compound	space group	system	experiment	method	result
beta-gallium monosulfide	#194	two-dimensional (2D) nanosheet, 3-layer-thick film	bulk GaS (hexagonal, P63/mmc): smallest direct gap = 3.05 eV	optB88-vdW	computed smallest direct gap 1.964 eV
AlBAs<sub>2</sub>	#115	neutral As-on-Al antisite defect (As<sub>Al</sub>), vs. pure elements, 32 atoms/cell	-	PET-OMat-S (machine-learned potential)	defect formation enthalpy ΔH<sub>f</sub> 2.23 eV